Calculations on dissociative ionization of gaseous SiF₃(NH₃) by electron impact to give SiF₃ + NH₃⁺ + 2 e⁻ with B2GP-PLYP-D3(BJ)//ωB97X-D3(BJ) (remark: not checked against measurements) yield a thermochemical threshold energy at 0 K of 10.45 eV. Calculations on the appearance of H⁺ from gaseous C₂H₅I under electron impact (co-products: CH₂ICH₂ + 2 e⁻) (parent molecule: iodoethane) with ωB97M-V//ωB97X-D3(BJ) yield a thermochemical threshold energy at 0 K of 17.53 eV.